First-principles data

HgMg2SSe2 (P3m1) | LDA | V/N 25 Å³/atom
Ni2ZrSi2 (I4/mmm), uniaxial strain ε = -0.75% along [001] | PET-OMAD-S (machine-learned potential) | strain energy E_s 0.299 meV atom⁻¹ | tension-positive uniaxial stress -0.956 GPa
ZnSnS2 (R3m), (0001)-plane biaxial strain: +1.5%, cell clamped out of plane | LDA | strain energy E_s 3.558 meV atom⁻¹ | avg. in-plane stress (+ = tension) 1.855 GPa
RhYLiSb (F-43m) | r2SCAN50 | calculated direct band gap 2.476 eV
Bi3O4I (P4/mmm) | PBEsol | static ε_r 36
Zr3Sc3Ru2Pd4 (I4/mmm) | r2SCAN | lowest ω_opt(Γ) (< 0 if imaginary) 69.17 1/cm
NaCaAt3 (P63/mmc), at 3 GPa | r2SCAN+D3(BJ)-ATM | lowest ω_opt(Γ) (< 0 if imaginary) -69.46 1/cm | ε_∞ (isotropic average) 4.265 | direction-averaged n(0) 2.065 | n_e − n_o -0.067
CdBa4 (P-1) | r2SCAN | calculated energy band gap 0.0 eV
Cu2Mo (Fd-3m) | MS2 | DOS within ~0.2 eV of E_F 0.860 states/eV per atom
AlMnSi (Pnma) | HSEsol (remark: doubtful) | hole eff. mass (directional harmonic avg.) 0.997 m₀
Cd2HgS2Te (P3m1) | HSE06 | V/N 29 Å³/atom
ZnIn2GeN4 (I-4) | HSE06 | calculated energy band gap 1.5 eV
PdNiIn (P4/nmm) | LDA | calculated energy band gap 0.0 eV
AlWO4 (C2/m), shear strain of +4.5% between the [100] and [010] directions | PBEsol | lowest ω_opt(Γ) (< 0 if imaginary) 153.7 1/cm
Ga2ZnS2Te2 (C2) | PBEsol | V/N 25 Å³/atom
CaLiTeI (R3m) | PET-OMat-S+D3(BJ) (machine-learned potential) | G_H 3.09 GPa | Young's modulus (Voigt–Reuss–Hill average) 8.74 GPa | C11 21.23 GPa | C12 14.07 GPa | C13 14.28 GPa | C33 29.69 GPa
Al3InAsSb3 (R3m) | PBEsol | calculated energy band gap 0.5 eV
Ti6Zr3CN2 (C2/m), biaxially strained by +0.8% in the (001) plane | r2SCAN | unit cell dimension a 7.771 Å | lattice constant b 8.642 Å | lattice parameter c 5.573 Å | calculated density 5.346 g/cm³ | average nearest-neighbour interatomic distance 2.132 Å | minimum first-shell distance around C 2.083 Å
V2LuYO8 (I-4) | PET-OMat-S (machine-learned potential) | G_H 56.91 GPa | Young's modulus (Voigt–Reuss–Hill average) 150.9 GPa | C11 247.2 GPa | C12 116.2 GPa | C13 95.34 GPa | C33 202.3 GPa
AuGeTaO5 (C2/c) | v2-sregTM | effective mass of electrons 0.56 m₀
Zn2BeCdS4 (P3m1), shear strain of +6.75% between the [1-100] and [0001] directions | HSE06+BSE | index of refraction n at a wavelength of 589 nm accounting for electron-hole attraction 2.560
ordered Sc0.75In0.25N (I4/mmm), under an applied pressure of 3 GPa | PBEsol on HSE06 bands + SOC | electron mobility averaged over all directions at 300 K 432.0 cm²/(V s) | μ_e in the basal plane at 300 K 606.3 cm²/(V s) | c-axis component of the electron mobility tensor at 300 K 83.43 cm²/(V s) | hole mobility at 300 K averaged over x, y and z 163.5 cm²/(V s) | μ_h in the basal plane at 300 K 244.6 cm²/(V s) | mobility of holes in the c direction at 300 K 1.515 cm²/(V s)
Na2CN2 (C2/m) | HSE06 | calculated energy band gap 4.5 eV
Ta3B2 (P4/mbm) | PBEsol | V/N 12 Å³/atom
NiMn (P4/mmm), using the MnCu cell parameters | r2SCAN | DOS within ~0.4 eV of E_F 0.769 states/eV per atom | maximum zone-centre phonon frequency ω_max of the modelled cell 235.0 1/cm | maximum local spin moment 3.890 μ_B
MgBa2F6 (I4/mmm) | PBEsol | V/N 15 Å³/atom
TiLi2K2Se4 (C222) | PBEsol | static ε_r 12
GaSeI (C2/m) | HSE06+D3(BJ) | calculated energy band gap 1.9 eV
TiLi3NaS4 (P-43m) | PET-MAD-S 1.6 (machine-learned potential) | enthalpy of formation -1.5 eV per atom
SrLaPt2P2 (P-3m1) | PBEsol | enthalpy of formation -1.3 eV per atom
PdV2N (P6_3/mmc) | r2SCAN | calculated density 8.006 g/cm³ | average nearest-neighbour interatomic distance 2.159 Å | unit cell dimension a 2.880 Å | lattice parameter c 12.84 Å | mean bond length between the V site and its 3 nearest neighbours 1.974 Å
MgBeSi2As4 (I-42m) | PBEsol | enthalpy of formation -0.2 eV per atom